- trigonal La2YBi3 (P-3m1, #164): r2SCAN+rVV10 electrons per atom (filled shells, Bi 6p) 3.8, band centre from the Fermi level (filled shells, Bi 6p) -1.89 eV
- tetragonal MgIrGa (I4mm, #107): DFT (r2SCAN) electrons per atom (filled shells, Ir 5d) 8.3, band centre from the Fermi level (filled shells, Ir 5d) -3.17 eV, electrons per atom (filled shells, Ga 4s) 1.3, band centre from the Fermi level (filled shells, Ga 4s) -7.15 eV, electrons per atom (filled shells, Ga 4p) 2.6, band centre from the Fermi level (filled shells, Ga 4p) -4.05 eV
- monoclinic Sc4AsPSe2 (P2/m, #10): DFT (r2SCAN) electrons per atom (filled shells, Sc 3d) 1.9, band centre from the Fermi level (filled shells, Sc 3d) -3.28 eV, electrons per atom (filled shells, As 4s) 1.6, band centre from the Fermi level (filled shells, As 4s) -11.67 eV, electrons per atom (filled shells, As 4p) 4.1, band centre from the Fermi level (filled shells, As 4p) -3.47 eV
- C4H14F4N2Si (P21/c): r2SCAN+rVV10 electrons per atom (filled shells, N 2p) 4.1, band centre from the valence band top (filled shells, N 2p) -3.98 eV, electrons per atom (filled shells, H 1s) 0.7, band centre from the valence band top (filled shells, H 1s) -3.97 eV, electrons per atom (filled shells, Si 3p) 0.8, band centre from the valence band top (filled shells, Si 3p) -4.22 eV
- C12H14AgN3O3S (Pc): r2SCAN+rVV10 electrons per atom (filled shells, N 2p) 3.6, band centre from the valence band top (filled shells, N 2p) -5.62 eV, electrons per atom (filled shells, H 1s) 0.6, band centre from the valence band top (filled shells, H 1s) -6.18 eV, electrons per atom (filled shells, S 3p) 1.5, band centre from the valence band top (filled shells, S 3p) -7.22 eV
- orthorhombic C13H9CoNO5 (Imma, #74): r2SCAN+rVV10 electrons per atom (filled shells, N 2p) 2.2, band centre from the valence band top (filled shells, N 2p) -8.15 eV, electrons per atom (filled shells, H 1s) 0.6, band centre from the valence band top (filled shells, H 1s) -7.52 eV, electrons per atom (filled shells, Co 3d) 7.2, band centre from the valence band top (filled shells, Co 3d) -2.16 eV
- tetragonal SrLaCo2Si2 (P4mm, #99): DFT (r2SCAN) electrons per atom (filled shells, La 5d) 2.3, band centre from the Fermi level (filled shells, La 5d) -1.94 eV, electrons per atom (filled shells, La 4f) 0.2, band centre from the Fermi level (filled shells, La 4f) -1.73 eV, electrons per atom (filled shells, Co 3d) 8.0, band centre from the Fermi level (filled shells, Co 3d) -2.07 eV
- Lu2Cu2O5 (Pna21): DFT (r2SCAN) electrons per atom (filled shells, Lu 5d) 1.2, band centre from the valence band top (filled shells, Lu 5d) -3.83 eV, electrons per atom (filled shells, Lu 4f) 14, band centre from the valence band top (filled shells, Lu 4f) -2.56 eV, electrons per atom (filled shells, Cu 3d) 9.2, band centre from the valence band top (filled shells, Cu 3d) -2.29 eV
- orthorhombic GdNiC2 (Amm2, #38): DFT (r2SCAN) electrons per atom (filled shells, C 2p) 3.3, band centre from the Fermi level (filled shells, C 2p) -5.58 eV
- hexagonal CuNbSe2 (P6_3mc, #186): DFT (r2SCAN) electrons per atom (filled shells, Cu 3d) 9.7, band centre from the Fermi level (filled shells, Cu 3d) -3.47 eV, electrons per atom (filled shells, Nb 4d) 4.3, band centre from the Fermi level (filled shells, Nb 4d) -3.52 eV, electrons per atom (filled shells, Se 4p) 4.5, band centre from the Fermi level (filled shells, Se 4p) -5.13 eV
- orthorhombic Bi2FeSbO8 (Cmmm, #65): r2SCAN+U electrons per atom (filled shells, Sb 5s) 0.7, band centre from the Fermi level (filled shells, Sb 5s) -9.28 eV, electrons per atom (filled shells, Sb 5p) 1.1, band centre from the Fermi level (filled shells, Sb 5p) -5.83 eV, electrons per atom (filled shells, O 2p) 5.0, band centre from the Fermi level (filled shells, O 2p) -3.79 eV
- monoclinic CsHgI3 (C2/m, #12): r2SCAN+rVV10 electrons per atom (filled shells, Cs 5p) 6.0, band centre from the valence band top (filled shells, Cs 5p) -7.54 eV, electrons per atom (filled shells, Hg 5d) 10, band centre from the valence band top (filled shells, Hg 5d) -6.14 eV, electrons per atom (filled shells, I 5p) 5.5, band centre from the valence band top (filled shells, I 5p) -1.24 eV